Simulation summary

TiNbMoAl (space group P4mm) (+5.4% shear strain between [001] and [110]) was studied in HSE, where its wavenumber of the lowest-lying optical phonon at the Brillouin zone centre (negative if imaginary) equals 153.2 cm-1.